Computed values

According to DFT (r2SCAN), BiY₃Na₄S₈ (No. 166) has a r2SCAN gap without the coupling of 2.70 eV.
According to DFT (r2SCAN), BaGeTe₃ (No. 12) has a r2SCAN gap without the coupling of 0.64 eV.
According to DFT (r2SCAN), PbNa (No. 142) has a r2SCAN gap without the coupling of 0.29 eV.
At the DFT (r2SCAN) level, BeK₂Cs₂As₂ (No. 166) shows a r2SCAN gap without the coupling of 1.51 eV.
At the DFT (r2SCAN) level, Ag₃Co(NH₃)₂(CN)₆ (No. 15) shows a r2SCAN gap without the coupling of 3.16 eV.
According to DFT (r2SCAN), C₁₈H₁₀Br₂N₂O₄ (No. 14) has a r2SCAN gap without the coupling of 1.32 eV.
According to DFT (r2SCAN), Ag9GaS6 (P1) has a r2SCAN gap without the coupling of 0.38 eV.
At the DFT (r2SCAN) level, GaFr₂F₅ (No. 123) shows a r2SCAN gap without the coupling of 6.08 eV.
At the DFT (r2SCAN) level, Nb3SeI6Br (P3m1) shows a r2SCAN gap without the coupling of 0.64 eV.
According to DFT (r2SCAN), AlSO₂Cl₃ (No. 2) has a r2SCAN gap without the coupling of 4.36 eV.
At the DFT (r2SCAN) level, C₁₄H₁₇N₅OS₂Zn (No. 2) shows a r2SCAN gap without the coupling of 2.39 eV.
According to DFT (r2SCAN), AgYSrTe₂S (No. 63) has a r2SCAN gap without the coupling of 1.22 eV.
At the DFT (r2SCAN) level, BaSiAs₂ (No. 15) shows a r2SCAN gap without the coupling of 0.90 eV.
At the DFT (r2SCAN) level, YTlFr₂I₆ (No. 225) shows a r2SCAN gap without the coupling of 3.34 eV.
According to DFT (r2SCAN), ZnN₂O₆ (No. 205) has a r2SCAN gap without the coupling of 3.98 eV.
At the DFT (r2SCAN) level, AuPF₆ (No. 225) shows a r2SCAN gap without the coupling of 1.88 eV.